Calculated properties

Crystal, Symmetry, Case, Functional, Volume [Å³ per atom]
GaAlB2N4, Pm, +1.5% biaxial strain in the (010) plane, r²SCAN, 8.4